Relaxed structures from a DFT study of the gas-phase protolysis Ta(N(CH3)2)5 + CH3CH(CH3)OH → Ta(CH3CH(CH3)O)(N(CH3)2)4 + HN(CH3)2

They can include metastable forms and fragments. Learned potentials proposed many of the starting structures.

A free molecule (11 C, 31 H, 4 N, 1 O and 1 Ta atoms, singlet), relaxed in ωB97X-D3(BJ):
48
pbc="F F F"
Ta 0.275 0.113 -0.164
C -2.524 -1.484 1.459
H -3.299 -2.134 1.895
H -2.701 -0.452 1.801
H -2.623 -1.504 0.363
C -1.126 -1.943 1.874
H -0.992 -2.991 1.538
C -0.932 -1.899 3.388
H 0.086 -2.222 3.653
H -1.653 -2.556 3.9
H -1.073 -0.87 3.757
O -0.142 -1.16 1.249
C -0.326 -2.579 -1.416
H 0.124 -2.987 -2.341
H 0.338 -2.832 -0.578
H -1.29 -3.103 -1.257
N -0.51 -1.142 -1.515
C -1.332 -0.783 -2.652
H -1.442 0.307 -2.721
H -0.895 -1.143 -3.604
H -2.343 -1.227 -2.567
C 0.624 2.863 -1.68
H 1.624 3.307 -1.858
H 0.258 3.236 -0.716
H -0.039 3.244 -2.483
N 0.688 1.414 -1.681
C 1.297 0.952 -2.919
H 0.718 1.277 -3.806
H 2.321 1.358 -3.033
H 1.367 -0.144 -2.936
C 3.275 0.849 -0.063
H 4.031 0.335 -0.69
H 2.872 1.693 -0.634
H 3.808 1.255 0.819
N 2.218 -0.062 0.348
C 2.78 -1.132 1.159
H 3.554 -1.689 0.596
H 3.266 -0.727 2.069
H 1.999 -1.832 1.474
C -0.655 1.873 2.077
H 0.24 1.377 2.482
H -1.521 1.549 2.688
H -0.533 2.965 2.217
N -0.835 1.536 0.68
C -2.001 2.147 0.083
H -1.968 3.252 0.15
H -2.073 1.881 -0.983
H -2.933 1.813 0.58

The products' complex (13 C, 38 H, 5 N, 1 O and 1 Ta atoms, singlet), relaxed in ωB97X-D3(BJ):
58
pbc="F F F"
Ta 0.024 0.189 -0.218
C -2.029 -0.19 -2.493
H -2.356 0.772 -2.084
H -1.824 -0.06 -3.574
H -2.871 -0.906 -2.408
N -0.848 -0.677 -1.801
C -0.422 -1.936 -2.394
H -1.24 -2.682 -2.361
H -0.145 -1.803 -3.458
H 0.44 -2.348 -1.859
C -2.845 0.995 0.635
H -3.649 0.995 -0.129
H -3.191 1.651 1.46
H -2.749 -0.022 1.028
N -1.579 1.458 0.092
C -1.71 2.849 -0.295
H -0.738 3.276 -0.565
H -2.137 3.458 0.528
H -2.396 2.977 -1.16
C 2.645 -0.864 -1.487
H 3.672 -0.592 -1.17
H 2.295 -0.115 -2.207
H 2.726 -1.83 -2.025
N 1.738 -0.972 -0.355
C 2.198 -2.054 0.49
H 3.236 -1.88 0.842
H 1.56 -2.173 1.37
H 2.21 -3.023 -0.052
C 1.881 0.499 2.611
H 1.738 -0.585 2.642
H 2.799 0.711 2.045
H 2.006 0.876 3.642
N 0.73 1.12 1.946
C 0.72 2.575 2.131
H 0.757 2.845 3.202
H -0.187 2.992 1.683
H 1.592 3.017 1.634
C 2.373 2.191 -0.763
H 2.764 1.668 0.12
H 2.351 3.279 -0.548
H 3.105 2.043 -1.581
N 1.07 1.682 -1.124
C 0.652 2.213 -2.409
H 1.326 1.873 -3.222
H -0.365 1.888 -2.665
H 0.661 3.321 -2.42
C -2.416 -2.591 0.647
H -2.534 -2.091 -0.325
H -2.652 -3.661 0.521
H -3.145 -2.163 1.353
C -0.989 -2.422 1.164
H -0.319 -2.969 0.474
C -0.834 -3.011 2.564
H -1.488 -2.473 3.27
H -1.108 -4.079 2.579
H 0.203 -2.916 2.92
O -0.603 -1.06 1.19
H -0.11 0.736 2.371

The reactants' complex (13 C, 38 H, 5 N, 1 O and 1 Ta atoms, singlet), relaxed in ωB97X-D3(BJ):
58
pbc="F F F"
Ta 0.172 0.448 -0.344
C 2.478 1.417 1.519
H 2.822 0.915 2.446
H 3.01 0.969 0.669
H 2.798 2.476 1.598
N 1.04 1.317 1.338
C 0.363 1.967 2.445
H -0.723 1.827 2.373
H 0.698 1.561 3.424
H 0.567 3.056 2.475
C -0.62 -2.17 -1.956
H 0.166 -2.592 -1.32
H -1.531 -2.789 -1.837
H -0.303 -2.279 -3.013
N -0.87 -0.782 -1.618
C -2.013 -0.305 -2.381
H -2.934 -0.875 -2.141
H -1.841 -0.424 -3.47
H -2.202 0.757 -2.18
C 2.278 -1.649 0.863
H 1.858 -1.311 1.82
H 3.369 -1.458 0.912
H 2.156 -2.752 0.805
N 1.672 -0.966 -0.252
C 2.392 -1.276 -1.475
H 3.424 -0.87 -1.448
H 1.891 -0.85 -2.353
H 2.475 -2.369 -1.643
C 1.722 2.861 -1.427
H 1.745 3.062 -0.35
H 1.279 3.742 -1.932
H 2.766 2.768 -1.785
N 0.957 1.661 -1.717
C 0.845 1.47 -3.154
H 0.311 0.542 -3.386
H 1.846 1.42 -3.626
H 0.3 2.311 -3.626
C -1.539 2.941 0.017
H -1.852 3.381 0.985
H -2.242 3.316 -0.754
H -0.543 3.338 -0.216
N -1.532 1.491 0.061
C -2.812 0.988 0.503
H -3.638 1.436 -0.085
H -3.008 1.223 1.57
H -2.867 -0.099 0.385
C -0.612 -2.781 2.998
H 0.419 -2.542 3.305
H -1.311 -2.306 3.705
H -0.736 -3.872 3.069
C -0.89 -2.31 1.577
H -0.167 -2.768 0.885
C -2.301 -2.638 1.121
H -2.482 -2.236 0.115
H -2.444 -3.729 1.091
H -3.041 -2.204 1.813
O -0.725 -0.877 1.497
H -0.036 -0.58 2.109
